We ran r2SCAN+U on Cs2V4O9 (space group P42/m) and found that its highest phonon frequency is 1022 cm-1, its mean phonon frequency is 364 cm-1, its Debye temperature of the mean phonon frequency is 698 K, its widest phonon gap is 181 cm-1, its zero point energy is 67.7 meV/atom and its isochoric specific heat at 298 K is 0.459 J/(g K). When epsilon-Cu3Sn (space group Cmcm, no. 63) is calculated with r²SCAN, the highest phonon frequency is 220 cm-1, the mean phonon frequency is 132 cm-1, the Debye temperature of the mean phonon frequency is 254 K, the widest phonon gap is 0 cm-1, the zero point energy is 24.6 meV/atom and the isochoric specific heat at 298 K is 0.311 J/(g K).